First-principles data

Task: estimate the r2SCAN+rVV10 result for the etch step CF3I(g) → CF3 (on 1 O and 1 Ti) + I (on 1 Ti) (CF3I breaking its C-I bond) on SrTiO3(001) (tetragonal phase, TiO2 termination, no adsorbates) (1.21 nm² supercell).
Answer: I-C separation at the saddle point (bond broken in the reaction) 2.63 angstrom and lower limit of the imaginary vibrational frequency at the transition state 322 1/cm